| Compound | Symmetry | Theory | Result |
|---|---|---|---|
| CdI2-type germanium(II) iodide | P-3m1 | r²SCAN+rVV10 | electron effective mass in the ab plane 0.25 m_0; effective electron mass in the c direction 1.6 m_0 |
| GeV3O9 | Cc | r²SCAN+U | electron effective mass at 13° from the normal to the ab plane 1.3 m_0; electron m* (∥ b) 1.4 m_0; effective electron mass at 13° to the a direction 3.8 m_0 |
| trigonal NaBiMgBr6 | P-31c | r²SCAN+rVV10 | electron effective mass in the ab plane 0.76 m_0; effective electron mass in the c direction 6.5 m_0 |
| orthorhombic AlTi2O5 | Cmcm | r²SCAN+U | effective electron mass in the c direction 2.0 m_0; electron effective mass along a 2.0 m_0; electron m* (∥ b) 3.3 m_0 |
| triclinic FePaV2O6 | P1 | r²SCAN+U | effective electron mass at 14° to the a direction 13 m_0 |
| tetragonal Ba3U2P2O5 | I4/mmm | DFT (r2SCAN) | electron effective mass in the ab plane 2.2 m_0; effective electron mass in the c direction 9.7 m_0 |
| tetragonal Cs2AgPdBr5 | P4/mmm | r²SCAN+rVV10 | electron effective mass in the ab plane 0.33 m_0; effective electron mass in the c direction 0.37 m_0 |
| monoclinic Sr3Ta2O8 | C2/c | DFT (r2SCAN) | electron m* (∥ b) 2.2 m_0; electron mass in a direction 10° away from the perpendicular to the b–c plane 3.7 m_0; conduction-band effective mass at 10° from the c axis 4.8 m_0 |
| monoclinic Cu2Al2TeSe3 | C2 | DFT (r2SCAN) | electron mass in a direction 12° away from the perpendicular to the b–c plane 0.17 m_0; electron m* (∥ b) 0.18 m_0; conduction-band effective mass at 12° from the c axis 0.18 m_0 |
| monoclinic Mn2TeS6 | C2/m | r²SCAN+rVV10 | electron m* (∥ b) 0.48 m_0; conduction-band effective mass at 5° from the c axis 1.1 m_0; electron mass in a direction 5° away from the perpendicular to the b–c plane 7.9 m_0 |
| rhombohedral KRhF6 | R-3m | DFT (r2SCAN) | electron effective mass in the ab plane 20 m_0; effective electron mass in the c direction 28 m_0 |
| K2TiSeS2 | Cmcm | r²SCAN+rVV10 | effective electron mass in the c direction 0.35 m_0; electron effective mass along a 7.8 m_0; electron m* (∥ b) 17 m_0 |
| KTmSe2 | R-3m | r²SCAN+rVV10 | electron effective mass in the ab plane 0.44 m_0; effective electron mass in the c direction 0.70 m_0 |
| KNa2SbBr6 | R3 | r²SCAN+rVV10 | electron effective mass in the ab plane 4.6 m_0; effective electron mass in the c direction 6.4 m_0 |
| trigonal BaAgGaF6 | P312 | DFT (r2SCAN) | electron effective mass in the ab plane 0.56 m_0; effective electron mass in the c direction 0.65 m_0 |
| Ba2SnSe2S2 | P21/m | r²SCAN+rVV10 | conduction-band effective mass at 4° from the c axis 0.34 m_0; electron m* (∥ b) 0.45 m_0; electron mass in a direction 4° away from the perpendicular to the b–c plane 1.1 m_0 |
| orthorhombic YBi3V4O16 | C222 | DFT (r2SCAN) | electron effective mass along a 0.83 m_0; electron m* (∥ b) 6.9 m_0 |
| Pb3CdCl8 | C222 | r²SCAN+rVV10 | effective electron mass in the c direction 0.33 m_0; electron effective mass along a 0.35 m_0; electron m* (∥ b) 1.9 m_0 |
| monoclinic Na2PmSmS4 | P2/m | DFT (r2SCAN) | electron effective mass at 5° from the normal to the ab plane 0.71 m_0; me* perpendicular to that axis 0.51 m_0 |
| rhombohedral CaMgSc4S8 | R3m | DFT (r2SCAN) | electron effective mass in the ab plane 0.83 m_0; effective electron mass in the c direction 1.0 m_0 |
| rhombohedral AgAu3S2 | R-3m | r²SCAN+rVV10 | electron effective mass in the ab plane 0.40 m_0; effective electron mass in the c direction 0.45 m_0 |
| orthorhombic FrAgUSe3 | Cmcm | r²SCAN+rVV10 | effective electron mass in the c direction 1.1 m_0; electron effective mass along a 4.9 m_0 |
| tetragonal Rb2PbP4O12 | I-4 | DFT (r2SCAN) | electron effective mass in the ab plane 2.5 m_0; effective electron mass in the c direction 1.2 m_0 |
| monoclinic KTlHg2F8 | P2/m | DFT (r2SCAN) | effective mass mn* for electrons 25° away from [101] 0.49 m_0; me* perpendicular to that axis 0.70 m_0 |